## InP (indium phosphide), Sn incorporated on the P sublattice ($\mathrm{Sn_{P}}$)
DD-RSH-CAM results
distance from the Sn atom to its nearest neighbour, In (charge +2): 2.74 Å
displacement of the Sn atom from the lattice site (charge +2): 0.09 Å
distance from the Sn atom to its nearest neighbour, In (charge +1): 2.69 Å
displacement of the Sn atom from the lattice site (charge +1): 0.07 Å
distance from the Sn atom to its nearest neighbour, In (charge -1): 2.65 Å
displacement of the Sn atom from the lattice site (charge -1): 0.04 Å